DFT results

At the PBEsol level, the (1 1 0) surface plane of β-brass (CuZn) (12.4 Å film) shows a specific surface energy of 1.36 J/m².
According to PBEsol, Al$_2$O$_3$(11$\bar{2}$0) [R$\bar{3}$, No. 148] (7.2 Å film) has a specific surface energy of 1.87 J/m². When Al2O3 (phase not stated) is measured, the mean surface energy is 0.905 J/m² (polycrystal).
At the PBE level, Ti$_3$Pt$_3$Ge$_2$Si(1 0 0) [I$\bar{4}$m2, No. 119] (8.4 Å film) shows a specific surface energy of 1.94 J/m².
At the r2SCAN level, IrCuAl$_4$(11$\bar{2}$0) [R$\bar{3}$m, No. 166] (4.1 Å film) (remark: doubtful: it includes the strain energy of another functional's geometry) shows a specific surface energy of 1.53 J/m².
At the TPSS level, the (001) surface of NaSbO2 [C2/c] (10.9 Å film) (remark: doubtful: it includes the strain energy of another functional's geometry) shows a specific surface energy of 0.40 J/m².
At the MACE-MPA-0 (machine-learned potential) level, InGaMgO$_4$(11$\bar{2}$0) [R3m, No. 160] (5.0 Å film) shows a specific surface energy of 1.11 J/m².
According to PET-OMat-S (machine-learned potential), scheelite-type NaO$_4$I(0 0 1) (5.7 Å film) has a specific surface energy of 0.15 J/m².
According to PBEsol, B20 NiSi(0 0 1) (13.4 Å film) has a specific surface energy of 1.05 J/m².
At the SevenNet-0 (machine-learned potential) level, Hf$_2$ZrCN(11$\bar{2}$0) [R3m, No. 160] (8.1 Å film) shows a specific surface energy of 2.06 J/m².
According to MACE-MPA-0+D3(BJ) (machine-learned potential), α-cristobalite SiO$_2$(0 0 1) (8.6 Å film) has a specific surface energy of 2.10 J/m². In experiments on SiO2 (amorphous, fused silica), the mean surface energy is 0.3 J/m² (approximate, solid-vapour).
According to PBEsol+D3(BJ), BiSb(11$\bar{2}$0) [R3m, No. 160] (9.0 Å film) has a specific surface energy of 0.74 J/m².
According to PBEsol, InGaTe$_2$(11$\bar{2}$0) [R$\bar{3}$m, No. 166] (4.3 Å film) has a specific surface energy of 0.27 J/m².